Crystal, Space group, System, Theory, Remark, Result, observed
MgPd3Y2, P4/mmm, -, HSE06, -, formation energy -0.96 eV atom⁻¹, -
LaN2Zr, R-3m, +0.75% biaxial strain parallel to (0001), r2SCAN, -, lattice constant a 3.413 Å; unit cell dimension c 17.56 Å; crystallographic density Dx 7.263 g/cm3; nearest-neighbor distance averaged over all atoms 2.386 Å; d_min(La–first shell) 2.615 Å; largest La–ligand distance in the first coordination shell 2.615 Å, -
moissanite-6H (silicon carbide), -, "[11-20], [1-100] shear strain component = +5.4%", GFN1-xTB (tight binding), -, conduction-band effective mass 0.60 m0, "unstrained SiC (6H, P63mc): electron mass = 0.69 m_e"
ordered Sc2Te0.5Se2.5, C2, +3.6% axial strain in the [100] direction, r2SCAN, doubtful, conduction-band effective mass 1.27 m0, -
chromium ditelluride (CrTe2), C2/m, lattice parameters set to VTe2 values, rev-vdW-DF2, -, nearest-neighbor distance averaged over all atoms 2.655 Å; avg. NN distance at the Cr site (6 neighbors) 2.659 Å, -
CrPd3Pt4, I4/mmm, -, LDA, -, "near-Fermi-level density of states (DOS, window half-width ≈ 0.2 eV) 1.437 states/eV per atom; spin polarisation in the vicinity of the Fermi level 28.75 %; maximum site-projected spin moment 2.240 Bohr magnetons", -
C4SiTa2Zr, P3m1, -, PBEsol+SOC, -, "near-Fermi-level density of states (DOS, window half-width ≈ 0.2 eV) 0.581 states/eV per atom", -
HfS3TeV, P3m1, -3% biaxial strain parallel to (0001), r2SCAN+rVV10, -, atomic volume 21.6 Å^3/atom, -
Fe5Ga4Si, P4/mmm, -, HSE06, -, computed VBM–CBM gap 0.00 eV, -
Hg4MgS3Se2, R3m, -, HSE12, -, computed smallest valence-to-conduction band gap at the same k-point 0.535 eV; hole effective mass (harmonic mean over directions) 0.179 m0, -
Ag3FrS2, P-3m1, -, HSE06, -, atomic volume 34.5 Å^3/atom, -
As3B2In2N, Amm2, -, HSE06, doubtful: it relaxed to a cell whose proportions differ from the given one's by over 8%, computed VBM–CBM gap 0.00 eV, -
Ni4Si3Ti, Cmm2, -, MACE-MPA-0 (machine-learned potential), -, Hill-averaged shear modulus GH 38.71 GPa; VRH Young's modulus 106.7 GPa; isotropic Poisson ratio (VRH) 0.378; longitudinal wave velocity of the polycrystalline aggregate 5.560 km/s; transverse wave speed cT in a polycrystalline solid 2.462 km/s; θD from elastic constants 362.1 K, -
Ag2CuPS4, I-42m, -, MACE-MPA-0 (machine-learned potential), -, lowest zone-center optical phonon frequency (negative if imaginary) 38.11 cm-1, -
Bi3NbO7, C2221, +1.6% biaxial strain parallel to (010), PBEsol, -, hole effective mass (harmonic mean over directions) 1.465 m0; strain energy per atom 4.506 meV atom⁻¹; avg. in-plane stress (+ = tension) 3.263 GPa, -
Hf3O8W, Immm, -, PET-OMat-S (machine-learned potential), without LO-TO splitting, top zone-centre optical mode 766 cm-1, -